DFT results

When the (11-20) surface of TaW2MoP4 [P-6m2] (6.5 Å film) is calculated with r2SCAN, the density of states N(E) averaged over approximately E<sub>F</sub> ± 0.2 eV is 0.754 states/eV per atom. When La3Pd2Si2N3 [I4/mmm] is calculated with r2SCAN, the density of states N(E) averaged over approximately E<sub>F</sub> ± 0.2 eV is 0.374 states/eV per atom. We ran PBEsol on a (100)-oriented surface of tetragonal RhCaGeSi<sub>2</sub> [No. 107] (thickness t = 6.2 Å) (remark: doubtful) and found that its density of states N(E) averaged over approximately E<sub>F</sub> ± 0.2 eV is 0.427 states/eV per atom. When a (001)-oriented surface of tetragonal CuBa<sub>2</sub>O<sub>4</sub> [No. 139] (thickness t = 12.8 Å) is calculated with rev-vdW-DF2, the density of states N(E) averaged over approximately E<sub>F</sub> ± 0.2 eV is 0.735 states/eV per atom. When a (100)-oriented surface of tetragonal AlCuBaSi<sub>2</sub> [No. 119] (thickness t = 8.7 Å) is calculated with r2SCAN+rVV10, the density of states N(E) averaged over approximately E<sub>F</sub> ± 0.2 eV is 0.310 states/eV per atom. When a (110)-oriented surface of tetragonal HgTi [No. 123] (thickness t = 12.7 Å) is calculated with r2SCAN, the density of states N(E) averaged over approximately E<sub>F</sub> ± 0.2 eV is 0.733 states/eV per atom, the spin polarization near the Fermi level is 23.12 % and the maximum spin magnetic moment on a single atom is 1.525 Bohr magnetons. When a (010)-oriented surface of orthorhombic CuRh<sub>5</sub>Y<sub>6</sub> [No. 65] (thickness t = 14.3 Å) is calculated with N12, the density of states N(E) averaged over approximately E<sub>F</sub> ± 0.2 eV is 0.641 states/eV per atom. When a (10-10)-oriented surface of hexagonal Zn<sub>6</sub>AgPd<sub>2</sub> [No. 189] (thickness t = 6.4 Å) is calculated with PBEsol, the density of states N(E) averaged over approximately E<sub>F</sub> ± 0.2 eV is 0.393 states/eV per atom.